{"formula": "tau-Ni23B6", "xc": "GGA-PBEsol", "remark": "the magnetic order is undecided", "largest atomic magnetic moment [μB]": 0.34, "magnetization [T]": 0.07, "absolute DOS spin polarization at EF [%]": 30, "energy gain of the FM state over the most stable alternative spin configuration [meV per magnetic atom]": 2}
{"formula": "tetragonal ScTa3", "sg": "#129", "xc": "r2SCAN meta-GGA", "largest atomic magnetic moment [μB]": 0.68, "magnetization [T]": 0.01, "absolute DOS spin polarization at EF [%]": 0.00, "energy gain of the FM state over the most stable alternative spin configuration [meV per magnetic atom]": -8}
{"formula": "cubic Mn3AlC", "sg": "#221", "lab value": "ordered moment 1.25 μB (perovskite type, for Mn), saturation moment per atom 0.75 μB (cubic perovskite)", "xc": "r2SCAN meta-GGA", "largest atomic magnetic moment [μB]": 2.96, "magnetization [T]": 0.00, "absolute DOS spin polarization at EF [%]": 0.00, "energy gain of the FM state over the most stable alternative spin configuration [meV per magnetic atom]": -16}
{"formula": "tetragonal NiZrN2", "sg": "#123", "xc": "r2SCAN meta-GGA", "largest atomic magnetic moment [μB]": 1.36, "magnetization [T]": 0.00, "absolute DOS spin polarization at EF [%]": 0.00, "energy gain of the FM state over the most stable alternative spin configuration [meV per magnetic atom]": -256.5}
{"formula": "trigonal MnIr4Ge", "sg": "#164", "xc": "r2SCAN meta-GGA", "largest atomic magnetic moment [μB]": 3.53, "magnetization [T]": 0.00, "absolute DOS spin polarization at EF [%]": 0.00, "energy gain of the FM state over the most stable alternative spin configuration [meV per magnetic atom]": -191}
{"formula": "Y3MgSn2", "sg": "P-31m", "xc": "r2SCAN meta-GGA", "largest atomic magnetic moment [μB]": 0.33, "magnetization [T]": 0.09, "absolute DOS spin polarization at EF [%]": 81, "energy gain of the FM state over the most stable alternative spin configuration [meV per magnetic atom]": 8}
{"formula": "monoclinic La3B2", "sg": "#11", "xc": "r2SCAN meta-GGA", "largest atomic magnetic moment [μB]": 0.06, "magnetization [T]": 0.00, "absolute DOS spin polarization at EF [%]": 0.00}
{"formula": "monoclinic Ag2HfIrO5", "sg": "#6", "xc": "r2SCAN meta-GGA", "remark": "the magnetic order is undecided", "largest atomic magnetic moment [μB]": 0.64, "magnetization [T]": 0.07, "absolute DOS spin polarization at EF [%]": 14}
{"formula": "rhombohedral Ti7V6N13", "sg": "#148", "xc": "r2SCAN meta-GGA", "largest atomic magnetic moment [μB]": 1.41, "magnetization [T]": 0.00, "absolute DOS spin polarization at EF [%]": 0.00, "energy gain of the FM state over the most stable alternative spin configuration [meV per magnetic atom]": -134}
{"formula": "tetragonal Fe3Co2Be", "sg": "#123", "xc": "r2SCAN meta-GGA", "largest atomic magnetic moment [μB]": 3.07, "magnetization [T]": 2.15, "absolute DOS spin polarization at EF [%]": 36, "energy gain of the FM state over the most stable alternative spin configuration [meV per magnetic atom]": 35}
{"formula": "monoclinic Sr5C2Te", "sg": "#8", "xc": "r2SCAN meta-GGA", "largest atomic magnetic moment [μB]": 0.20, "magnetization [T]": 0.00, "absolute DOS spin polarization at EF [%]": 0.00, "energy gain of the FM state over the most stable alternative spin configuration [meV per magnetic atom]": -37}
{"formula": "Lu2NiO5", "sg": "Immm", "xc": "r2SCAN+U", "remark": "the magnetic order is undecided", "largest atomic magnetic moment [μB]": 0.49, "magnetization [T]": 0.00, "absolute DOS spin polarization at EF [%]": 92, "energy gain of the FM state over the most stable alternative spin configuration [meV per magnetic atom]": 2}
{"formula": "MnInAl2", "sg": "P4/mmm", "xc": "r2SCAN meta-GGA", "largest atomic magnetic moment [μB]": 3.28, "magnetization [T]": 0.54, "absolute DOS spin polarization at EF [%]": 18, "energy gain of the FM state over the most stable alternative spin configuration [meV per magnetic atom]": 26}
{"formula": "Cu3Zn2O5", "sg": "P2", "xc": "r2SCAN meta-GGA", "largest atomic magnetic moment [μB]": 0.60, "magnetization [T]": 0.03, "energy gain of the FM state over the most stable alternative spin configuration [meV per magnetic atom]": -54}
{"formula": "rhombohedral BaFe2O4", "sg": "#166", "lab value": "BaFe2O4 (Cmc21): ordered moment 4.58 μB (for Fe)", "xc": "r2SCAN+U", "largest atomic magnetic moment [μB]": 3.97, "magnetization [T]": 0.27, "energy gain of the FM state over the most stable alternative spin configuration [meV per magnetic atom]": -251}
{"formula": "trigonal NaGaCr2O4", "sg": "#156", "xc": "r2SCAN+U", "remark": "the magnetic order is undecided", "largest atomic magnetic moment [μB]": 2.49, "magnetization [T]": 0.00, "absolute DOS spin polarization at EF [%]": 32, "energy gain of the FM state over the most stable alternative spin configuration [meV per magnetic atom]": -30}